monoclinic ZrO2 (P21/c), Mg on Zr's site next to Ta on Zr's site, charge 0, spin 1/2, about C1 symmetry, nucleus: Ta with 7 O at 1.87 to 2.29 Å, part of the defect, 4.26 Å from the atom with the most spin | r2SCAN on HSE06 geometries (remark: transition-metal guests' couplings missed their lab check; this charge is never the stable one; the isotropic part lacks core polarization; in a test radical the isotropic part was over 25% off the all-electron value) | ¹⁸¹Ta anisotropic hyperfine parameter b (A∥ = a + 2b) -0.12 MHz
Ta2N (#162), B hopping between interstitial positions, kick-out geometry at rest (B replaces N, which is ejected), at the highest saddle point of 3D diffusion, 5 nearest-neighbour Ta, N host atoms relaxed off their sites | DFT (r2SCAN) (remark: rough, from a coarse k-mesh) | relaxation volume ΔV_rel 8.8 Å^3
amorphous InGaZnO4, O atom (neighbours In at 2.07 Å (which has 5 O), Zn at 2.08 Å (4 O), In at 2.12 Å (5 O); 2.0 Å from the defect) at an O vacancy with one H 3.5 Å away (charge -1; as H on metal; the missing O was bonded to 3 In and 1 Zn; the metals nearest to the vacant site are Zn at 1.5 Å, Zn at 1.7 Å, Zn at 1.8 Å, Zn at 2.4 Å and Zn at 3.2 Å) | r2SCAN ΔSCF (remark: not checked against measurements; a learned potential made the glass; metals trap two of the electrons, and in HSE06 such forms are almost never as stable as charge +1; includes a lasting rearrangement of the glass; without the cell's charged background, about 0.2 eV higher per unit of positive charge) | O 1s XPS binding energy shift vs. the mean over O atoms in the defect-free film -1.22 eV
wurtzite ZnO, Ag-vacancy pair (Ag_Zn–V_O), net magnetization 1 μB (q = 0), 0 μB (q = -1) | DD-r2SCAN + one-dimensional multiphonon theory with HSE06 coupling (remark: one charge is never the lowest (negative U); other routes probably dominate; such values missed their lab check badly, and real capture can be far faster) | direct multiphonon-emission cross section for valence-band hole capture at 300 K, q = -1 4.6e-22 cm²
periclase (MgO), substitutional Ga on the Mg site, charge 0, spin 1/2, about Oh symmetry, nucleus: Mg with 6 O at 2.10 Å, 5.95 Å from the atom with the most spin, mean of 12 alike | DD-PBE0 on HSE06 geometries (remark: this charge is never the stable one; the isotropic part lacks core polarization) | isotropic HFCC of magnesium-25 -0.76 MHz | anisotropic ²⁵Mg hyperfine coupling constant b (A∥ = a + 2b) -0.02 MHz
hydroxylated α-Al2O3(0001), with 15.3 bridging OH per nm², band of the bend of OH bonded to two Al (the highest in wavenumber of 3 such; one mode per cell) at the reacting site before the step O-SiMe3* + AlMe3 → O-AlMe2* + SiMe4 (earlier: SiMe3(NMe2) binds at O-H and loses NMe2 as HNMe2), 1.4 nm² cell | r2SCAN+rVV10 (remark: not checked against measurements) | surface-normal component of the infrared intensity per cell 67 km/mol
wurtzite AlN, Mg-H pair (Mg_Al–H_i), charge -1, spin 1/2, about Cs symmetry, nucleus: Al with 4 N at 1.87 to 1.92 Å and 1 H at 1.97 Å, 1.97 Å from the atom with the most spin, mean of 2 alike | DD-PBE0 on HSE06 geometries (remark: this charge is never the stable one) | ²⁷Al quadrupolar coupling constant -1.71 MHz | spin density integrated over the atom's Voronoi cell 0.004 electrons
cubic Sc2O3 (#206), substitutional Ni on the Sc site, site 8a, first coordination shell 6 × O, average site–O distance 2.12 Å | DD-RSH-CAM (remark: the carriers may be the host's own; a charge may not be stable; a further charge may be stable; this method missed its lab check) | most positive thermodynamically stable charge state 2 e
diffusion of the pair of substitutional B and a vacancy on Si sites along the (101) twin boundary in C54 TiSi2, a < b < c | DFT (r2SCAN) (remark: not checked against measurements) | activation energy for migration along [010] 1.89 eV | activation energy for migration along [-101] 1.65 eV | lowest-direction migration energy relative to bulk 0.67 eV | migration barrier in the easiest direction minus the bulk's, plus the segregation energy -0.75 eV
a-InGaZnO (In:Ga:Zn = 5:1:3), O atom (of a hydroxyl; neighbours Zn at 2.02 Å (which has 4 O), Zn at 2.03 Å (4 O), Zn at 2.08 Å (4 O); H at 0.997 Å; 1.0 Å from the defect) at interstitial H (charge +1; as a hydroxyl; nearest metals Zn at 2.3 Å, Zn at 2.4 Å, Zn at 2.6 Å, In at 2.8 Å and Zn at 3.0 Å) | r2SCAN ΔSCF (remark: a learned potential made the glass; without the cell's charged background, about 0.2 eV higher per unit of positive charge) | O 1s XPS binding energy shift vs. the mean over O atoms in the defect-free film 1.65 eV
bare InP(110), band of the Hf-P stretch of P bonded to Hf and three In (mixed with the symmetric Hf-Cl stretch of Cl bonded to Hf and In; motion of the slab's own bonds; one mode per cell) at the reacting site after the step HfCl4 → HfCl3* + Cl*, 1.5 nm² cell | rev-vdW-DF2 (remark: not checked against measurements; the product may have lower forms) | surface-normal component of the infrared intensity per cell 8.7 km/mol
heavily beryllium-doped silicon (Fd-3m, 3.12% of sites substituted, 1.5×10²¹ cm⁻³), periodically repeated neutral dopants, lattice constants fixed at the undoped r2SCAN values, no SOC | DFT (r2SCAN) (remark: not checked against measurements) | Fermi level position below the valence band maximum of the undoped host at the same hole concentration with a jellium background 0.597 eV